Calculated properties

W3MoSe8 (P-6m2), on the lattice of W3MoS8
functional: rVV10
computed minimum vertical band gap: 1.396 eV

ordered Na0.5Li0.5IrO2 (P2/m), biaxially strained by +2.4% in the (010) plane
functional: GW (G₀W₀@PBE)
computed minimum vertical band gap: 2.511 eV

ordered Ga0.5Al0.5N (P3m1), 7.5 GPa
functional: GW (G₀W₀@PBE)
computed minimum vertical band gap: 4.456 eV

cubic CsPbCl3 (Pm-3m)
functional: GW (G₀W₀@PBE)
computed minimum vertical band gap: 3.529 eV